First-principles data

Compound	Symmetry	Case	Functional	Remark	Result
Mn$_5$Ni$_6$Si	Immm, No. 71	-	MACE-MPA-0 (machine-learned potential)	-	bulk modulus B 147 GPa
NbMo	Cmmm, No. 65	-	WC	-	electronic DOS in a window of about ±0.2 eV centered on the Fermi energy 0.630 states/eV per atom; Fermi-surface average of v$_F$ 7.511 10⁵ m/s
HfZrN$_2$	C2/m, No. 12	-0.5% biaxial strain parallel to (001)	DFT-PBEsol	-	atomic volume 11.5 Å³ per atom
MoSe$_2$	Pa-3, No. 205	-	DFT (LDA)	-	magnetization M 0.32 μB per atom
Pd3In7	Im-3m	+2.4% uniaxial strain along [001]	WC	doubtful	electronic DOS in a window of about ±0.4 eV centered on the Fermi energy 0.299 states/eV per atom
In$_4$Ga$_2$Se$_5$S	P3m1, No. 156	+2.4% [1-100] uniaxial strain, lateral dimensions fixed	HSE06+D3	doubtful: a control may not isolate what it is meant to, or may not be quite as described	calculated minimum direct band gap 1.126 eV; hole conductivity effective mass (directional harmonic mean) 0.306 m0
BaSrRhH$_5$	Imm2, No. 44	-1.2% strain applied along the [100] axis	SevenNet-l3i5 (machine-learned potential)	-	strain energy per atom 0.301 meV/atom; axial stress under uniaxial loading (tensile positive) -0.526 GPa
LuVNO	P4/mmm, No. 123	-	DFT-r2SCAN	-	electron effective mass 0.31 m0